Calculated properties

Compound & Case & Functional & Remark & Result \\
\hline
splitting of the silicon–bromine bond of Si(SiH3)3–Br (a cluster mimicking silicon etched with a halogen) by HF2⁻ in water & associative attack at 1 molar etchant, with 6 more water molecules included explicitly & ωB97M-V/C-PCM//B3LYP-D4 & this method missed its lab check & effective activation Gibbs energy at 25 °C (maximum rise above the lowest preceding minimum, reactants included) 24.4 kJ mol⁻¹; log10(k_Eyring/s⁻¹) per bond at 25 °C with 1 mol/L etchant 8.5 \\
aqueous cleavage of the Si-O bond of Si(OSiH3)2(O⁻)-OSiH3 (a cluster model of SiO2 in an alkali) by HF with H3O⁺ & microsolvated by 3 additional H2O, c(preassociated etchant) = 1 mol/L, associative path & r²SCAN-D4/SMD//B3LYP-D4 & this method missed its lab check & effective activation Gibbs energy at 25 °C (maximum rise above the lowest preceding minimum, reactants included) 38.2 kJ mol⁻¹; log10 k (Eyring, per bond, k in s⁻¹, 25 °C, 1 M preassociated etchant) 6.1 \\
Si-N bond scission by aqueous H3PO4 in Si(OH)3-NHSi(NH2)3 (a model cluster for Si3N4) & associative attack at 1 molar etchant, with 3 more water molecules included explicitly & PBE0-D3(BJ)/SMD//B3LYP-D4 & this method missed its lab check; ωB97M-V's Si-N barriers are far below those from measured etch rates & effective activation Gibbs energy at 25 °C (maximum rise above the lowest preceding minimum, reactants included) 60.8 kJ mol⁻¹; log10(k_Eyring/s⁻¹) per bond at 25 °C with 1 mol/L etchant 2.1 \\
the aqueous cleavage of the Si-Si bond of SiH3-SiH3 (a cluster model of silicon) by OH⁻ & no further explicit waters, etchant at 1 mol/L, associative path & ωB97M-V/SMD//B3LYP-D4 & this method missed its lab check; the vibrations don't confirm a saddle; with so few waters the barrier may be far off & effective activation Gibbs energy at 25 °C (maximum rise above the lowest preceding minimum, reactants included) 27.8 kJ mol⁻¹; log10(k_Eyring/s⁻¹) per bond at 25 °C with 1 mol/L etchant 7.9; log_10 of the per-bond second-order Eyring rate constant (M⁻¹ s⁻¹) at 25 °C in the dilute limit 7.9 \\
aqueous oxidation of the Ge-Ge bond of Ge(OH)2-Ge on an edge of a ten-atom cage cut from germanium and capped with H, as on a (100) face (a cluster model of germanium) by HO2⁻ & 3 additional explicit water molecules, 1 M etchant, stepwise oxidation & r²SCAN-D4/SMD//B3LYP-D4 & this method missed its lab check; ωB97M-V's barriers for Ge and SiGe are far above those from measured etch rates & effective activation Gibbs energy at 25 °C (maximum rise above the lowest preceding minimum, reactants included) 33.9 kJ mol⁻¹; log10(k_Eyring/s⁻¹) per bond at 25 °C with 1 mol/L etchant 6.8 \\
aqueous-phase Si–N bond scission by F⁻/NH4⁺ in the SiN_x model cluster Si(OH)3-NH2 & second alternative pathway (not the lowest found), associative, +3 explicit H2O, 1 M etchant preassociated & LC-ωPBE-D3(BJ)/SMD//B3LYP-D4 & this method missed its lab check; ωB97M-V's Si-N barriers are far below those from measured etch rates & effective activation Gibbs energy at 25 °C (maximum rise above the lowest preceding minimum, reactants included) 44.5 kJ mol⁻¹ \\
aqueous cleavage of the Si-H bond of Si(OH)-H on an edge of a ten-atom cage cut from silicon and capped with H, as on a (100) face (a cluster model of silicon) by HF2⁻ with NH4⁺ & 3 more waters included explicitly, 1 mol dm⁻³ etchant with its components already associated, proceeds directly with no adduct & ωB97M-V/SMD//B3LYP-D4 & this method missed its lab check & effective activation Gibbs energy at 25 °C (maximum rise above the lowest preceding minimum, reactants included) 94.9 kJ mol⁻¹; log10 k (Eyring, per bond, k in s⁻¹, 25 °C, 1 M preassociated etchant) -3.8 \\
aqueous cleavage of the Si-O bond of Si(CH=CH2)(CH3)2-OSiH3 (a cluster model of a silylated oxide or low-k film) by HF2⁻ & plus 3 explicit H2O, etchant conc. 1 M, proceeding directly with no adduct on a path other than the lowest found & ωB97M-V/C-PCM//B3LYP-D4 & this method missed its lab check & effective activation Gibbs energy at 25 °C (maximum rise above the lowest preceding minimum, reactants included) 94.6 kJ mol⁻¹ \\
Si–O scission (cluster: Si(CH3)(OH)2-OSiH3, model for: low-k SiCOH, etchant: aq. F⁻) & associative attack at 1 molar etchant, with 4 more water molecules included explicitly & PBE0-D3(BJ)/SMD//B3LYP-D4 & this method missed its lab check & effective activation Gibbs energy at 25 °C (maximum rise above the lowest preceding minimum, reactants included) 63.3 kJ mol⁻¹; log10(k_Eyring/s⁻¹) per bond at 25 °C with 1 mol/L etchant 1.7 \\
aqueous cleavage of the Si-H bond of SiH2(CH3)-H (a cluster model of hydrogen-rich SiC or SiCO) by F⁻ & associative attack at 1 molar etchant, with 3 more water molecules included explicitly & ωB97M-V/SMD//B3LYP-D4 & this method missed its lab check & effective activation Gibbs energy at 25 °C (maximum rise above the lowest preceding minimum, reactants included) 108.9 kJ mol⁻¹; log10(k_Eyring/s⁻¹) per bond at 25 °C with 1 mol/L etchant -6.3; log_10 of the per-bond second-order Eyring rate constant (M⁻¹ s⁻¹) at 25 °C in the dilute limit -6.3 \\
aqueous cleavage of the Sn-O bond of Sn(CH3)2(OH)-OSn(OH)2CH3 (a cluster model of a tin-oxo resist) by F⁻ & extra explicit waters: 3, etchant: 1 M, path: new group binds to the metal first & r²SCAN-D4/SMD//B3LYP-D4 & this method missed its lab check; rough, as its top isn't a saddle; the metal has fewer neighbors than in many solids, so may react far more easily than its film; the metal may hold too few waters; ωB97M-V's barriers on metals are below measured ones; forms with a further bridge, which can be much lower, were left out & effective activation Gibbs energy at 25 °C (maximum rise above the lowest preceding minimum, reactants included) 27.8 kJ mol⁻¹; log10(k_Eyring/s⁻¹) per bond at 25 °C with 1 mol/L etchant 7.9 \\
Si–Si bond rupture in aqueous medium with HF as the etching species (silicon represented by the cluster Si(SiH3)(OH)2–SiH3) & 6 additional explicit waters, etchant concentration 1 mol/L, associative mechanism, alternative to the lowest-energy path located & r²SCAN-D4/SMD//B3LYP-D4 & this method missed its lab check & effective activation Gibbs energy at 25 °C (maximum rise above the lowest preceding minimum, reactants included) 66.2 kJ mol⁻¹ \\
wet-etch cleavage of the Si-C bond of SiF3-CF3 by HF in water (cluster stand-in for an as-deposited or plasma-exposed low-k film) & associative attack at 1 molar etchant, with 3 more water molecules included explicitly & PBE0-D3(BJ)/SMD//B3LYP-D4 & this method missed its lab check & effective activation Gibbs energy at 25 °C (maximum rise above the lowest preceding minimum, reactants included) 121.3 kJ mol⁻¹; log10(k_Eyring/s⁻¹) per bond at 25 °C with 1 mol/L etchant -8.5 \\
scission of the Si-O bond of Si(CH2CH2CF3)(CH3)2-OSiH3 by water in aqueous medium, with Si(CH2CH2CF3)(CH3)2-OSiH3 a cluster model of a silylated oxide or low-k film & microsolvated by 3 additional waters, in pure water, associative channel & PBE0-D3(BJ)/SMD//B3LYP-D4 & this method missed its lab check & effective activation Gibbs energy at 25 °C (maximum rise above the lowest preceding minimum, reactants included) 149.7 kJ mol⁻¹; log10 of the per-bond transition state theory rate in s⁻¹ at 25 °C in pure H2O -13.4 \\
splitting of the silicon–chlorine bond of Si(SiH3)3–Cl (a cluster mimicking silicon etched with a halogen) by OH⁻ in water & reactants plus 6 explicit H2O, etchant conc. 1 M, direct non-adduct route & PBE0-D3(BJ)/SMD//B3LYP-D4 & this method missed its lab check; rough, as its top isn't a saddle & effective activation Gibbs energy at 25 °C (maximum rise above the lowest preceding minimum, reactants included) 30.6 kJ mol⁻¹; log10(k_Eyring/s⁻¹) per bond at 25 °C with 1 mol/L etchant 7.4 \\
Si cluster model SiF3-Si(OH)3 undergoing Si-Si oxidation by aqueous peroxyacetic acid & 3 additional explicit water molecules, 1 M etchant, stepwise oxidation & ωB97M-V/C-PCM//B3LYP-D4 & this method missed its lab check & effective activation Gibbs energy at 25 °C (maximum rise above the lowest preceding minimum, reactants included) 44.5 kJ mol⁻¹; log10(k_Eyring/s⁻¹) per bond at 25 °C with 1 mol/L etchant 5.0 \\